Calculations on Cs2Zn2O3 (C2/m) with HSE yield a calculated E_g (direct) of 2.80 eV, a calculated energy gap including spin-orbit interaction of 2.80 eV, a D_calc of 3.93 g/cm^3 and an E_hull (compound itself excluded from the hull) of 109 meV per atom.

With HSE, we obtain for Ba2HfTe4 (Pbam) a calculated E_g (direct) of 1.05 eV and a calculated energy gap including spin-orbit interaction of 0.83 eV.

With HSE, we obtain for Sr2Ca3V3O13 (P-6) a calculated E_g (direct) of 3.79 eV and a calculated energy gap including spin-orbit interaction of 3.77 eV.

With r²SCAN, we obtain for CuPN2 (I-42d) a calculated E_g (direct) of 2.38 eV.

Calculations on Li2YAlO4 (I-42m) with HSE yield a calculated E_g (direct) of 7.11 eV, a D_calc of 3.94 g/cm^3 and an E_hull (compound itself excluded from the hull) of 71 meV per atom.

With HSE, we obtain for Mg9(CN2)7(OH)2F2 (P-3m1) a calculated E_g (direct) of 1.37 eV.

Calculations on ordered Ga3.5Al3.5O9 (R32) with HSE yield a calculated E_g (direct) of 2.63 eV.

With HSE, we obtain for KAlO(TeO3) (Cmc2_1) a calculated E_g (direct) of 4.84 eV and a calculated energy gap including spin-orbit interaction of 4.81 eV.